Calculations on Hf2MnPd9 (No. 123) with r2SCAN meta-GGA yield a formation energy from the elements of -0.7 eV/atom.

With r2SCAN+rVV10, we obtain for C11H12ClN (No. 4) an absolute value of eQV_zz/h at the chlorine nucleus of 7.95 MHz and a highest pure quadrupole resonance frequency of chlorine of 3.99 MHz.

With r2SCAN meta-GGA, we obtain for Ba2PdPt2 (Immm) a density of states at the Fermi energy of 0.28 per eV per atom.

With r2SCAN+rVV10, we obtain for La5Ru2Te2 (No. 64) an electric field gradient Vzz at Ru of -0.93 ×10²¹ V/m², an electric field gradient asymmetry η at the ruthenium nucleus of 0.79, an absolute value of eQV_zz/h at the ruthenium nucleus of 10.3 MHz, a highest pure quadrupole resonance frequency of ruthenium of 2.82 MHz, an electric field gradient Vzz at Te of 4.17 ×10²¹ V/m² and an electric field gradient asymmetry η at the tellurium nucleus of 0.10.